## hexagonal Lu5Si3 (P6_3/mcm), r2SCAN structure
r2SCAN + Boltzmann transport with a constant mean free path results
remark: not checked against measurements
Δρ⊥/ρ0 (orbital, averaged over three axes, Bλ = 100 T·nm): 1.9 %
Δρ⊥/ρ0 (orbital, averaged over three axes, Bλ = 1000 T·nm): 40 %
longitudinal Lorentz-force magnetoresistance Δρ/ρ0 (three-axis mean, B × mean free path = 100 T nm): 0.67 %
longitudinal Lorentz-force magnetoresistance Δρ/ρ0 (three-axis mean, B × mean free path = 1000 T nm): 12 %

## tetragonal CaPd2P2 (I4/mmm), r2SCAN structure
LAK + Boltzmann transport with a constant mean free path results
remark: not checked against measurements
Δρ⊥/ρ0 (orbital, averaged over three axes, Bλ = 100 T·nm): 0.26 %
Δρ⊥/ρ0 (orbital, averaged over three axes, Bλ = 1000 T·nm): 13 %
longitudinal Lorentz-force magnetoresistance Δρ/ρ0 (three-axis mean, B × mean free path = 100 T nm): 0.21 %
longitudinal Lorentz-force magnetoresistance Δρ/ρ0 (three-axis mean, B × mean free path = 1000 T nm): 12 %

## orthorhombic Pd3S (Cmcm), r2SCAN structure, axes b < c < a
r2SCAN with spin–orbit coupling + Boltzmann transport with a constant mean free path results
remark: not checked against measurements
Δρ⊥/ρ0 (orbital, averaged over three axes, Bλ = 100 T·nm): 3.5 %
Δρ⊥/ρ0 (orbital, averaged over three axes, Bλ = 1000 T·nm): 68 %
longitudinal Lorentz-force magnetoresistance Δρ/ρ0 (three-axis mean, B × mean free path = 100 T nm): 1.6 %
longitudinal Lorentz-force magnetoresistance Δρ/ρ0 (three-axis mean, B × mean free path = 1000 T nm): 27 %

## hexagonal NbReSi (P-62m), r2SCAN structure
r2SCAN with spin–orbit coupling + Boltzmann transport with a constant mean free path results
remark: not checked against measurements
Δρ⊥/ρ0 (orbital, averaged over three axes, Bλ = 100 T·nm): 1.8 %
Δρ⊥/ρ0 (orbital, averaged over three axes, Bλ = 1000 T·nm): 50 %
longitudinal Lorentz-force magnetoresistance Δρ/ρ0 (three-axis mean, B × mean free path = 100 T nm): 0.85 %
longitudinal Lorentz-force magnetoresistance Δρ/ρ0 (three-axis mean, B × mean free path = 1000 T nm): 19 %

## Mg3Pt2Al (Fd-3m), r2SCAN structure
HSE06 + Boltzmann transport with a constant mean free path results
remark: not checked against measurements
Δρ⊥/ρ0 (orbital, averaged over three axes, Bλ = 100 T·nm): 4.6 %
Δρ⊥/ρ0 (orbital, averaged over three axes, Bλ = 1000 T·nm): 77 %
longitudinal Lorentz-force magnetoresistance Δρ/ρ0 (three-axis mean, B × mean free path = 100 T nm): 1.9 %
longitudinal Lorentz-force magnetoresistance Δρ/ρ0 (three-axis mean, B × mean free path = 1000 T nm): 21 %

## SrIn3 (P63/mmc), r2SCAN structure
HSE06 + Boltzmann transport with a constant mean free path results
remark: not checked against measurements
Δρ⊥/ρ0 (orbital, averaged over three axes, Bλ = 100 T·nm): 3.4 %
Δρ⊥/ρ0 (orbital, averaged over three axes, Bλ = 1000 T·nm): 80 %
longitudinal Lorentz-force magnetoresistance Δρ/ρ0 (three-axis mean, B × mean free path = 100 T nm): 1.4 %
longitudinal Lorentz-force magnetoresistance Δρ/ρ0 (three-axis mean, B × mean free path = 1000 T nm): 24 %

## TaCoB2 (Pnma), r2SCAN structure, axes b < a < c
HSE06 + Boltzmann transport with a constant mean free path results
remark: not checked against measurements
Δρ⊥/ρ0 (orbital, averaged over three axes, Bλ = 100 T·nm): 3.0 %
Δρ⊥/ρ0 (orbital, averaged over three axes, Bλ = 1000 T·nm): 97 %
longitudinal Lorentz-force magnetoresistance Δρ/ρ0 (three-axis mean, B × mean free path = 100 T nm): 0.93 %
longitudinal Lorentz-force magnetoresistance Δρ/ρ0 (three-axis mean, B × mean free path = 1000 T nm): 17 %

## hexagonal NiPdAs (P-62m), r2SCAN structure
HSE06 + Boltzmann transport with a constant mean free path results
remark: not checked against measurements
Δρ⊥/ρ0 (orbital, averaged over three axes, Bλ = 100 T·nm): 1.4 %
Δρ⊥/ρ0 (orbital, averaged over three axes, Bλ = 1000 T·nm): 38 %
longitudinal Lorentz-force magnetoresistance Δρ/ρ0 (three-axis mean, B × mean free path = 100 T nm): 0.66 %
longitudinal Lorentz-force magnetoresistance Δρ/ρ0 (three-axis mean, B × mean free path = 1000 T nm): 16 %

## hexagonal Hf5NiSn3 (P6_3/mcm), r2SCAN structure
r2SCAN with spin–orbit coupling + Boltzmann transport with a constant mean free path results
remark: not checked against measurements
Δρ⊥/ρ0 (orbital, averaged over three axes, Bλ = 100 T·nm): 4.0 %
Δρ⊥/ρ0 (orbital, averaged over three axes, Bλ = 1000 T·nm): 94 %
longitudinal Lorentz-force magnetoresistance Δρ/ρ0 (three-axis mean, B × mean free path = 100 T nm): 2.2 %
longitudinal Lorentz-force magnetoresistance Δρ/ρ0 (three-axis mean, B × mean free path = 1000 T nm): 36 %

## Pt2CuAl (P4/mmm), r2SCAN structure
PBEsol + Boltzmann transport with a constant mean free path results
remark: not checked against measurements
Δρ⊥/ρ0 (orbital, averaged over three axes, Bλ = 100 T·nm): 1.7 %
Δρ⊥/ρ0 (orbital, averaged over three axes, Bλ = 1000 T·nm): 58 %
longitudinal Lorentz-force magnetoresistance Δρ/ρ0 (three-axis mean, B × mean free path = 100 T nm): 0.80 %
longitudinal Lorentz-force magnetoresistance Δρ/ρ0 (three-axis mean, B × mean free path = 1000 T nm): 21 %

## Li2AgAl (F-43m), r2SCAN structure
PBEsol + Boltzmann transport with a constant mean free path results
remark: not checked against measurements
Δρ⊥/ρ0 (orbital, averaged over three axes, Bλ = 100 T·nm): 0.47 %
Δρ⊥/ρ0 (orbital, averaged over three axes, Bλ = 1000 T·nm): 17 %
longitudinal Lorentz-force magnetoresistance Δρ/ρ0 (three-axis mean, B × mean free path = 100 T nm): 0.25 %
longitudinal Lorentz-force magnetoresistance Δρ/ρ0 (three-axis mean, B × mean free path = 1000 T nm): 8.7 %

## cubic La4As3 (I-43d), r2SCAN structure
r2SCAN with spin–orbit coupling + Boltzmann transport with a constant mean free path results
remark: not checked against measurements; without dispersion, so weakly bound layers or chains may lie too far apart
Δρ⊥/ρ0 (orbital, averaged over three axes, Bλ = 100 T·nm): 2.3 %
Δρ⊥/ρ0 (orbital, averaged over three axes, Bλ = 1000 T·nm): 68 %
longitudinal Lorentz-force magnetoresistance Δρ/ρ0 (three-axis mean, B × mean free path = 100 T nm): 1.2 %
longitudinal Lorentz-force magnetoresistance Δρ/ρ0 (three-axis mean, B × mean free path = 1000 T nm): 14 %

## HfRhGe (P-62m), r2SCAN structure
PBEsol + Boltzmann transport with a constant mean free path results
remark: not checked against measurements
Δρ⊥/ρ0 (orbital, averaged over three axes, Bλ = 100 T·nm): 1.5 %
Δρ⊥/ρ0 (orbital, averaged over three axes, Bλ = 1000 T·nm): 56 %
longitudinal Lorentz-force magnetoresistance Δρ/ρ0 (three-axis mean, B × mean free path = 100 T nm): 0.73 %
longitudinal Lorentz-force magnetoresistance Δρ/ρ0 (three-axis mean, B × mean free path = 1000 T nm): 18 %

## hexagonal titanium aluminum carbide 312 (P6_3/mmc), r2SCAN structure
r2SCAN + Boltzmann transport with a constant mean free path results
remark: not checked against measurements
Δρ⊥/ρ0 (orbital, averaged over three axes, Bλ = 100 T·nm): 2.9 %
Δρ⊥/ρ0 (orbital, averaged over three axes, Bλ = 1000 T·nm): 59 %
longitudinal Lorentz-force magnetoresistance Δρ/ρ0 (three-axis mean, B × mean free path = 100 T nm): 1.2 %
longitudinal Lorentz-force magnetoresistance Δρ/ρ0 (three-axis mean, B × mean free path = 1000 T nm): 15 %

## hexagonal LaNiIn (P-62m), r2SCAN structure
r2SCAN + Boltzmann transport with a constant mean free path results
remark: not checked against measurements
Δρ⊥/ρ0 (orbital, averaged over three axes, Bλ = 100 T·nm): 2.5 %
Δρ⊥/ρ0 (orbital, averaged over three axes, Bλ = 1000 T·nm): 65 %
longitudinal Lorentz-force magnetoresistance Δρ/ρ0 (three-axis mean, B × mean free path = 100 T nm): 1.4 %
longitudinal Lorentz-force magnetoresistance Δρ/ρ0 (three-axis mean, B × mean free path = 1000 T nm): 25 %

## tetragonal BaNi2Ge2 (I4/mmm), r2SCAN structure
r2SCAN with spin–orbit coupling + Boltzmann transport with a constant mean free path results
remark: not checked against measurements
Δρ⊥/ρ0 (orbital, averaged over three axes, Bλ = 100 T·nm): 0.84 %
Δρ⊥/ρ0 (orbital, averaged over three axes, Bλ = 1000 T·nm): 24 %
longitudinal Lorentz-force magnetoresistance Δρ/ρ0 (three-axis mean, B × mean free path = 100 T nm): 0.30 %
longitudinal Lorentz-force magnetoresistance Δρ/ρ0 (three-axis mean, B × mean free path = 1000 T nm): 5.7 %

## orthorhombic LuNiSn (Pnma), r2SCAN structure, axes b < a < c
LAK + Boltzmann transport with a constant mean free path results
remark: not checked against measurements
Δρ⊥/ρ0 (orbital, averaged over three axes, Bλ = 100 T·nm): 2.3 %
Δρ⊥/ρ0 (orbital, averaged over three axes, Bλ = 1000 T·nm): 44 %
longitudinal Lorentz-force magnetoresistance Δρ/ρ0 (three-axis mean, B × mean free path = 100 T nm): 1.4 %
longitudinal Lorentz-force magnetoresistance Δρ/ρ0 (three-axis mean, B × mean free path = 1000 T nm): 25 %

## cubic Li2RhIn (F-43m), r2SCAN structure
r2SCAN + Boltzmann transport with a constant mean free path results
remark: not checked against measurements
Δρ⊥/ρ0 (orbital, averaged over three axes, Bλ = 100 T·nm): 0.60 %
Δρ⊥/ρ0 (orbital, averaged over three axes, Bλ = 1000 T·nm): 21 %
longitudinal Lorentz-force magnetoresistance Δρ/ρ0 (three-axis mean, B × mean free path = 100 T nm): 0.21 %
longitudinal Lorentz-force magnetoresistance Δρ/ρ0 (three-axis mean, B × mean free path = 1000 T nm): 5.3 %

## hexagonal ZrRhSn (P-62c), r2SCAN structure
r2SCAN with spin–orbit coupling + Boltzmann transport with a constant mean free path results
remark: not checked against measurements
Δρ⊥/ρ0 (orbital, averaged over three axes, Bλ = 100 T·nm): 1.1 %
Δρ⊥/ρ0 (orbital, averaged over three axes, Bλ = 1000 T·nm): 48 %
longitudinal Lorentz-force magnetoresistance Δρ/ρ0 (three-axis mean, B × mean free path = 100 T nm): 0.69 %
longitudinal Lorentz-force magnetoresistance Δρ/ρ0 (three-axis mean, B × mean free path = 1000 T nm): 29 %

## tetragonal BaOs2P2 (I4/mmm), r2SCAN structure
r2SCAN + Boltzmann transport with a constant mean free path results
remark: not checked against measurements
Δρ⊥/ρ0 (orbital, averaged over three axes, Bλ = 100 T·nm): 0.50 %
Δρ⊥/ρ0 (orbital, averaged over three axes, Bλ = 1000 T·nm): 30 %
longitudinal Lorentz-force magnetoresistance Δρ/ρ0 (three-axis mean, B × mean free path = 100 T nm): 0.17 %
longitudinal Lorentz-force magnetoresistance Δρ/ρ0 (three-axis mean, B × mean free path = 1000 T nm): 5.0 %

## orthorhombic LaAu (Pnma), r2SCAN structure, axes b < c < a
LAK + Boltzmann transport with a constant mean free path results
remark: not checked against measurements
Δρ⊥/ρ0 (orbital, averaged over three axes, Bλ = 100 T·nm): 4.7 %
Δρ⊥/ρ0 (orbital, averaged over three axes, Bλ = 1000 T·nm): 110 %
longitudinal Lorentz-force magnetoresistance Δρ/ρ0 (three-axis mean, B × mean free path = 100 T nm): 2.0 %
longitudinal Lorentz-force magnetoresistance Δρ/ρ0 (three-axis mean, B × mean free path = 1000 T nm): 28 %

## beta1-divanadium hydride, r2SCAN structure, axes b < a < c
PBEsol + Boltzmann transport with a constant mean free path results
remark: not checked against measurements; the lattice has imaginary phonons at 295 K in one or more functionals
Δρ⊥/ρ0 (orbital, averaged over three axes, Bλ = 100 T·nm): 0.66 %
Δρ⊥/ρ0 (orbital, averaged over three axes, Bλ = 1000 T·nm): 19 %
longitudinal Lorentz-force magnetoresistance Δρ/ρ0 (three-axis mean, B × mean free path = 100 T nm): 0.35 %
longitudinal Lorentz-force magnetoresistance Δρ/ρ0 (three-axis mean, B × mean free path = 1000 T nm): 11 %

## orthorhombic BaPdAs2 (Cmcm), r2SCAN structure, axes c < a < b
r2SCAN + Boltzmann transport with a constant mean free path results
remark: not checked against measurements
Δρ⊥/ρ0 (orbital, averaged over three axes, Bλ = 100 T·nm): 2.6 %
Δρ⊥/ρ0 (orbital, averaged over three axes, Bλ = 1000 T·nm): 56 %
longitudinal Lorentz-force magnetoresistance Δρ/ρ0 (three-axis mean, B × mean free path = 100 T nm): 1.4 %
longitudinal Lorentz-force magnetoresistance Δρ/ρ0 (three-axis mean, B × mean free path = 1000 T nm): 24 %

## cubic Laves phase TaCr2, r2SCAN structure
PBEsol + Boltzmann transport with a constant mean free path results
remark: not checked against measurements
Δρ⊥/ρ0 (orbital, averaged over three axes, Bλ = 100 T·nm): 0.46 %
Δρ⊥/ρ0 (orbital, averaged over three axes, Bλ = 1000 T·nm): 17 %
longitudinal Lorentz-force magnetoresistance Δρ/ρ0 (three-axis mean, B × mean free path = 100 T nm): 0.24 %
longitudinal Lorentz-force magnetoresistance Δρ/ρ0 (three-axis mean, B × mean free path = 1000 T nm): 9.6 %